Simulation summary

* BH<sub>3</sub>(a) → BH<sub>2</sub>(a) + H(a) on the Mo(110) surface with a preadsorbed iodine density of 6.2 atoms/nm², slab cell with a surface area of 1.12 nm²: r²SCAN+rVV10//rev-vdW-DF2 (remark: the same calculation in rev-vdW-DF2 missed its lab check on clean surfaces' barriers) activation barrier from the adsorbed reactant 0.08 eV, reverse activation barrier from the separately adsorbed products 0.53 eV, energy of the transition state less that on the clean surface, both relative to the gas 0.78 eV
* dissociation of adsorbed HCOOH into adsorbed COOH and H on Ir(111) at an EtCp precoverage of 1.9 nm⁻², slab cell with a surface area of 1.61 nm²: r²SCAN+rVV10//rev-vdW-DF2 (remark: the same calculation in rev-vdW-DF2 missed its lab check on clean surfaces' barriers) activation barrier from the adsorbed reactant 0.42 eV, reverse activation barrier from the separately adsorbed products 1.30 eV
* reaction Rh(C2H4)2(acac)* → Rh(C2H4)(acac)* + C2H4* on Rh(111) precovered with 15.9 Zn per nm², 1.57 nm² cell, acac: acetylacetonate: optB88-vdW//rev-vdW-DF2 (remark: the same calculation in rev-vdW-DF2 missed its lab check on clean surfaces' barriers) activation barrier from the adsorbed reactant 0.67 eV, energy of the transition state relative to the gas-phase reactant -0.36 eV